the intermediate in the aqueous cleavage of the Si-O bond of Si(OH)3-OSi(NH2)3 (a cluster model of silicon oxynitride) by HF with H3O⁺, 3 further explicit waters, etchant at 1 mol/L, its parts already together, associative path; at this point: adduct
functional: B3LYP-D4/C-PCM
Si(central)–O(leaving) bond length: 1.738 Å
Si–F bond distance (new bond): 1.742 Å
angle θ between the newly formed bond and the bond to the leaving group (LG): 179 °

the second intermediate in the aqueous cleavage of the Si-O bond of Si(OSiH3)(OH)2-OH (a cluster model of SiO2) by water, 3 further explicit waters, in pure water, associative path; at this point: adduct
functional: B3LYP-D4/C-PCM
Si(central)–O(leaving) bond length: 1.703 Å

first transition state in the aqueous cleavage of the Si-O bond of Si(OH)2-O in the ring Si(OH)2O(SiH2O)2 (a cluster model of strained SiO2) by HF with HCl, 3 further explicit waters, etchant at 1 mol/L, its parts already together, associative path; at this point: Si-F forms and H transfer
functional: B3LYP-D4/C-PCM
Si(central)–O(leaving) bond length: 1.646 Å
magnitude of the imaginary vibrational frequency: 216 cm^-1
Si···F distance for the bond being formed: 2.136 Å
angle between the incoming and leaving groups at the reaction center: 82 °

third saddle point along the aqueous acidic hydrolysis path of the Si-O bond of Si(OSiH₃)F₂-OSiH₃ (cluster model for SiO₂) with H₃O⁺, 1 further explicit water, etchant at 1 mol/L, associative path; at this point: H transfer
functional: B3LYP-D4/C-PCM
Si(central)–O(leaving) bond length: 1.612 Å
magnitude of the imaginary vibrational frequency: 100 cm^-1